At the rev-vdW-DF2 level, the band of the Mo-O stretch of OH bonded to Mo (one mode per cell) at the reacting site after the step O-MoCl4* + H2O + H2O → O-MoCl3(OH)* + HCl + H2O (earlier: MoCl5 binds at O-H and loses Cl as HCl) on α-cristobalite SiO2(101) with 4.9 single silanols per nm² (1.6 nm² cell) (remark: such values missed their lab check in r2SCAN+rVV10; the product may have lower forms) shows a harmonic vibrational frequency of 681 cm⁻¹.